HfSiSe (P4/nmm), (001) surface
functional: r²SCAN+rVV10
remark: on (001), next to Hf and Se
dissociative adsorption barrier of gas-phase H2 with the functional used in this calculation: 2.00 eV
transition state energy ETS of H2 cleavage (this trial's XC functional): 2.00 eV
E_ads(dissociated H2, adjacent fragments, this run's functional): 1.73 eV